DFT results

According to optB88-vdW//rev-vdW-DF2, the reaction Rh(acac)(cod)* → Rh(CH3C(O)CHC(CH2)O)(cod)* + H* on Rh(111) precovered with 5.1 O per nm² (1.57 nm² cell, acac: acetylacetonate, cod: 1,5-cyclooctadiene) (remark: the same calculation in rev-vdW-DF2 missed its lab check on clean surfaces' barriers; any barrier to entering the layer is left out) has an ETS relative to the gas-phase reactant of -1.37 eV.